Simulation summary

CdZnSSe in P3m1, -2.25% biaxial strain in the (0001) plane, other dimensions held by PET-OMat-S (machine-learned potential) (remark: without LO-TO splitting) => highest zone-center phonon 274 cm-1
KTlI2 in P-3m1 by PBE0@PBE => calculated band gap 4.30 eV